- SrAuSb (space group P6_3/mmc): r²SCAN+rVV10 calculated band gap with SOC 0.00 eV
- Ta2Se3 (space group P2_1/m): HSE06 calculated band gap with SOC 0.00 eV